DFT results

Calculations on TlFeS2 (#122) with r²SCAN yield a theoretical E_g^dir of 1.14 eV. With r²SCAN+rVV10, we obtain for cesium metavanadate (#57) a theoretical E_g^dir of 3.49 eV. Calculations on bismuth trifluoride (#148) with HSE06+D3 yield a theoretical E_g^dir of 6.35 eV, a mass density of 7.12 g/cm^3 and an energy relative to the most stable decomposition products of 112 meV per atom. Experimentally, BiF3 (cubic, Fm-3m) has a density of 8.3 g/cm³ (298 K). With HSE06, we obtain for Na5InO4 (#111) a theoretical E_g^dir of 3.07 eV. Calculations on Rb2Pt3S4 (Fmmm) with HSEsol yield a theoretical E_g^dir of 2.57 eV, a theoretical band gap including spin-orbit coupling of 2.39 eV, a mass density of 6.59 g/cm^3 and an energy relative to the most stable decomposition products of -5 meV per atom. With HSE06, we obtain for LiTaOF4 (C2/m) a theoretical E_g^dir of 6.15 eV. With HSE06, we obtain for Tl2Zr5Se8Br6 (#147) a theoretical E_g^dir of 1.10 eV. Calculations on Ba5O(O2)3(OH)2 (P1) with r²SCAN yield a theoretical E_g^dir of 2.26 eV. With HSE06, we obtain for Ag2CdO4 (#88) a theoretical E_g^dir of 2.16 eV. Calculations on Pd3As5Br21 (#2) with HSE06 yield a theoretical E_g^dir of 2.37 eV. Calculations on PtIn2Cl6 (#225) with HSE06 yield a theoretical E_g^dir of 1.73 eV. Calculations on Li2Mn3O4 (#81) with HSE06 yield a theoretical E_g^dir of 2.82 eV.